| compound | symmetry | functional | remark | formation energy [eV per atom] |
|---|---|---|---|---|
| BiAlTe | Cmc2_1 | r²SCAN | - | -0.15 |
| Co5Pt2Fe2Mn | P4mm | PET-OMat-S (machine-learned potential) | - | -0.04 |
| Ru3Ge | Fm-3m | RPA@PBEsol | doubtful: it includes the strain energy of another functional's geometry | 0.15 |
| Sn3Cu2AgS8 | R-3m | r²SCAN | - | -0.43 |